Simulation summary

r²SCAN+rVV10 gives the reaction Ru(EtCp)* + H2 → RuH(EtCp)* + H* (with that H on an atom that held the fragment) on methylated amorphous SiO2 (a model of SiOCH), with 2.8 Si-CH3 and 1.4 OH per nm², carrying the product of O-H* + Ru(EtCp)2 → O-Ru(EtCp)* + EtCpH (1.45 nm² cell) (remark: one patch of a glass that a learned potential made; the precursor's own reaction is doubtful; the slab may have a lower form) a Bader charge on the reacting O atom in the transition state of -1.46 e and a Bader charge on the reacting Ru atom in the transition state of 0.69 e.
r²SCAN+rVV10 gives the reaction Ru(cymene)(chd) → Ru(cymene)* + chd (Ru(cymene)(chd) = (1,3-cyclohexadiene)(p-cymene)ruthenium) on a-TiO₂ with a surface OH coverage of 4.1 per nm² (1.46 nm² cell) (remark: one patch of a glass that a learned potential made; the saddle covers only part of the step) a Bader charge on the reacting O atom in the transition state of -1.19 e and a Bader charge on the reacting Ru atom in the transition state of 0.83 e.
r²SCAN+rVV10 gives the reaction O-H* + O-Zr(NEtMe)3* → (O)2Zr(NEtMe)2* + HNEtMe (later ligand exchange; following O-H* + Zr(NEtMe)4 → O-Zr(NEtMe)3* + HNEtMe; the grafted Zr is bonded to one O and one OH of the surface) on OH-terminated amorphous InGaZnO₄ (6.9 OH/nm²) (1.16 nm² cell) (remark: one patch of a glass that a learned potential made; the saddle covers only a later part of the step; the saddle may be that of another motion) a Bader charge on the reacting O atom in the transition state of -1.27 e, a Bader charge on the reacting H atom in the transition state of 0.45 e, a Bader charge on the reacting Zr atom in the transition state of 2.52 e and a Bader charge on the reacting N atom in the transition state of -1.16 e.
r²SCAN+rVV10 predicts that the reaction O-[C3H9Si]* + HfCl4 → O-HfCl3* + [C3H9Si]Cl at a full inhibitor layer of (dimethylamino)trimethylsilane (bound by SiMe3(NMe2) + H* → SiC3H9* + C2H7N; 2.7 per nm²) on amorphous MoO₃ surface bearing 4.1 OH groups per square nanometer, a model of the native oxide on Mo metal (1.46 nm² cell) (remark: an unconfirmed saddle; one patch of a glass that a learned potential made) has a Bader charge on the reacting O atom in the transition state of -1.02 e, a Bader charge on the reacting Si atom in the transition state of 2.92 e, a Bader charge on the reacting Hf atom in the transition state of 2.50 e and a Bader charge on the reacting Cl atom in the transition state of -0.66 e.
r²SCAN+rVV10 predicts that the reaction O-H* + Ge2H6 → O-GeH2(GeH3)* + H2 on a-Si₂N₂O with mixed termination (1.7 NH₂ + 3.4 OH + 3.4 NH per nm²) (1.18 nm² cell) (remark: one patch of a glass that a learned potential made; the slab has a lower form) has a Bader charge on the reacting O atom in the transition state of -1.57 e and a Bader charge on the reacting Ge atom in the transition state of 1.12 e.
r²SCAN+rVV10 predicts that the reaction [C5H7O2]* + Ru(tmm)(CO)3 → [C5H7O2]Ru(tmm)(CO)2* + CO (Ru(tmm)(CO)3 = tricarbonyl(trimethylenemethane)ruthenium) at a full inhibitor layer of acetylacetone (enol) (bound by Hacac → C5H7O2* + ½ H2; 2.7 per nm²) on clean Co(0001) (1.47 nm² cell) (remark: an unconfirmed saddle) has a Bader charge on the reacting O atom in the transition state of -1.22 e, a Bader charge on the reacting Ru atom in the transition state of 0.91 e and a Bader charge on the reacting C atom in the transition state of 1.12 e.
r²SCAN+rVV10 gives the reaction OH* + BuSH → SBu* + H2O (BuSH = butanethiol) on a-HfO₂ with a surface OH coverage of 6.7 per nm² (1.19 nm² cell) (remark: one patch of a glass that a learned potential made) a Bader charge on the reacting O atom in the transition state of -1.23 e, a Bader charge on the reacting S atom in the transition state of -0.54 e and a Bader charge on the reacting H atom in the transition state of 0.48 e.
r²SCAN+rVV10 gives the etch step *La + *OH + HBr(g) → *La-Br + H2O(g) (HBr turning OH into H2O) on hydroxylated hexagonal La2O3(0001), with 10.0 OH per nm² (1.20 nm² cell) (remark: the saddle covers only a later part of the step; the saddle may be that of another motion; the surface has many forms, and lower ones may exist; the surface is metastable, as it has a lower form) a Bader charge on the reacting O atom in the transition state of -1.24 e, a Bader charge on the reacting Br atom in the transition state of -0.78 e and a Bader charge on the reacting H atom in the transition state of 0.58 e.
r²SCAN+rVV10 predicts that the reaction O-H* + Ru(dmpd)2 → O-Ru(dmpd)* + Hdmpd (Ru(dmpd)2 = bis(2,4-dimethylpentadienyl)ruthenium) on hydroxylated m-ZrO₂(-111) with 4.5 bridging OH/nm² (1.33 nm² cell) has a Bader charge on the reacting O atom in the transition state of -1.26 e, a Bader charge on the reacting H atom in the transition state of 0.13 e and a Bader charge on the reacting Ru atom in the transition state of 0.84 e.
r²SCAN+rVV10 predicts that the reaction Mo(CO)6 → Mo(CO)5* + CO at a full inhibitor layer of trichloro(propyl)silane (bound by Si(nPr)Cl3 + H* → SiC3H7Cl2* + HCl; 2.7 per nm²) on a-Al₂O₃ with a surface OH coverage of 7.2 per nm² (1.11 nm² cell) (remark: one patch of a glass that a learned potential made; the slab has a lower form) has a Bader charge on the reacting O atom in the transition state of -1.42 e, a Bader charge on the reacting Mo atom in the transition state of 1.47 e and a Bader charge on the reacting C atom in the transition state of 1.11 e.
r²SCAN+rVV10 gives the reaction [C5H6O2]H* + Hf(NMe2)4 → [C5H6O2]Hf(NMe2)3* + HNMe2 (Hf(NMe2)4 = tetrakis(dimethylamido)hafnium) at a full inhibitor layer of acetylacetone (enol) (bound by Hacac → C5H7O2* + ½ H2; 2.5 per nm²) on clean Ru(0001) (1.57 nm² cell) a Bader charge on the reacting O atom in the transition state of -1.25 e, a Bader charge on the reacting H atom in the transition state of 0.63 e, a Bader charge on the reacting Hf atom in the transition state of 2.42 e and a Bader charge on the reacting N atom in the transition state of -1.26 e.
r²SCAN+rVV10 gives the reaction [C2H3O2]* + Ru(tmm)(CO)3 → [C2H3O2]Ru(tmm)(CO)2* + CO (Ru(tmm)(CO)3 = tricarbonyl(trimethylenemethane)ruthenium) at a full inhibitor layer of acetic acid (bound by AcOH + OH* → C2H3O2* + H2O; 3.8 per nm²), less one molecule per cell, on native-oxide model for ruthenium consisting of a disordered RuO₂ layer on Ru(0001) with 3.8 OH per square nanometre (1.57 nm² cell) (remark: an unconfirmed saddle; one patch of a glass that a learned potential made; the reference layer relaxed to a lower form) a Bader charge on the reacting O atom in the transition state of -1.21 e, a Bader charge on the reacting Ru atom in the transition state of 0.90 e and a Bader charge on the reacting C atom in the transition state of 1.16 e.
r²SCAN+rVV10 gives the reaction O-H* + HfCl4 → O-HfCl3* + HCl at a full inhibitor layer of butanethiol (bound by BuSH + OH* → C4H9S* + H2O; 5.6 per nm²), less one molecule per cell, on Cu native-oxide surrogate, Cu₂O(100) with 5.6 bridging OH per square nanometer (1.43 nm² cell) a Bader charge on the reacting O atom in the transition state of -1.24 e, a Bader charge on the reacting H atom in the transition state of 0.35 e, a Bader charge on the reacting Hf atom in the transition state of 2.45 e and a Bader charge on the reacting Cl atom in the transition state of -0.40 e.
r²SCAN+rVV10 gives the reaction OMe* + H* → MeOH (ligand's removal by adsorbed hydrogen; following MeOH → OMe* + H*) on clean Ir(111) (1.02 nm² cell) a Bader charge on the reacting O atom in the transition state of -0.98 e and a Bader charge on the reacting H atom in the transition state of 0.21 e.
r²SCAN+rVV10 predicts that the reaction Ru(tmm)(CO)3 → Ru(tmm)(CO)2* + CO (Ru(tmm)(CO)3 = tricarbonyl(trimethylenemethane)ruthenium) at a full inhibitor layer of (dimethylamino)trimethylsilane (bound by SiMe3(NMe2) + H* → SiC3H9* + C2H7N; 2.0 per nm²) on β-Si₃N₄(0001) with 6.0 OH/nm² and 6.0 NH/nm² (1.50 nm² cell) (remark: an unconfirmed saddle; the slab has a lower form) has a Bader charge on the reacting O atom in the transition state of -1.46 e, a Bader charge on the reacting Ru atom in the transition state of 0.86 e and a Bader charge on the reacting C atom in the transition state of 1.19 e.
r²SCAN+rVV10 gives the etch step *Mg + *OH + HCl(g) → *Mg-Cl + H2O(g) (HCl turning OH into H2O; once the site has reacted with 1 HCl) on bare MgO(100) slab (1.41 nm² cell) (remark: charges from the smooth valence density) a Bader charge on the reacting O in the TS of -1.46 e, a Bader charge on the reacting Cl in the TS of -0.68 e and a Bader charge on the reacting H in the TS of 0.51 e.
r²SCAN+rVV10 gives the reaction [CH3O3S]* + Ru(tmm)(CO)3 → [CH3O3S]Ru(tmm)(CO)2* + CO (Ru(tmm)(CO)3 = tricarbonyl(trimethylenemethane)ruthenium) at a full inhibitor layer of methanesulfonic acid (bound by MeSO3H → CH3SO3* + ½ H2; 5.4 per nm²) on clean Cu(111) (1.48 nm² cell) (remark: an unconfirmed saddle; the reference layer relaxed to a lower form) a Bader charge on the reacting O atom in the transition state of -1.39 e, a Bader charge on the reacting Ru atom in the transition state of 0.87 e and a Bader charge on the reacting C atom in the transition state of 1.15 e.
r²SCAN+rVV10 predicts that the reaction [C2H3O2]* + Mo(CO)6 → [C2H3O2]Mo(CO)5* + CO at a full inhibitor layer of acetic acid (bound by AcOH → C2H3O2* + ½ H2; 7.4 per nm²), less one molecule per cell, on clean W(110) (1.48 nm² cell) has a Bader charge on the reacting O atom in the transition state of -1.26 e, a Bader charge on the reacting Mo atom in the transition state of 1.49 e and a Bader charge on the reacting C atom in the transition state of 1.12 e.
r²SCAN+rVV10 predicts that the reaction [O]* + MoO2Cl2 → Cl* + [O]MoO2Cl* at a full inhibitor layer of butanoic acid (bound by nPrCOOH → C4H7O* + O* + ½ H2; 3.9 per nm²) on clean Mo(110) (1.54 nm² cell) has a Bader charge on the reacting O atom in the transition state of -1.13 e and a Bader charge on the reacting Cl atom in the transition state of -0.57 e.
r²SCAN+rVV10 predicts that the reaction RuCpEt(CO)2 → Ru(C5H5)Et(CO)* + CO (RuCpEt(CO)2 = dicarbonyl(cyclopentadienyl)(ethyl)ruthenium) on a-Ta₂O₅ with a surface OH coverage of 4.7 per nm² (1.27 nm² cell) (remark: one patch of a glass that a learned potential made; the saddle may be that of another motion; the slab has a lower form) has a Bader charge on the reacting O atom in the transition state of -1.23 e, a Bader charge on the reacting Ru atom in the transition state of 0.79 e and a Bader charge on the reacting C atom in the transition state of 1.16 e.